Task: estimate the HSE06-D3(BJ) on r2SCAN+rVV10 geometries result for single H2O molecule + free-standing monolayer h-BN with a 4-atom pore (an N and its three first neighbours missing) and 6 rim atoms each terminated by one H (translocation transition state).
Answer: computed Γ-point band gap (74-atom sheet supercell) 5.48 eV